Calculated properties

HfO₈V₃ (space group Pmmm, orthorhombic); r2SCAN meta-GGA; magnetic moment 0.25 μB/atom
In₂NP(112̄0) surface (space group P3m1, trigonal), slab thickness = 7.6 Å; DFT (PBEsol); mean distance to the nearest neighbour 2.202 Å; distance between the film's outermost nuclei 6.896 Å; shortest distance between two atoms 2.060 Å
dhcp cobalt metal(0001) surface, slab thickness = 6.0 Å; DFT (PBEsol); mean distance to the nearest neighbour 2.407 Å; distance between the film's outermost nuclei 3.894 Å; shortest distance between two atoms 2.407 Å
AuIrMo₆ (space group Pm3̄, cubic), Pt at the Au position, 1 in every 4 substituted; DFT (PBEsol) (remark: doubtful: the average over energy may be far from the value at the Fermi level itself, and can even change the other way); density of states within about 0.4 eV of the Fermi level 1.060 states/eV per atom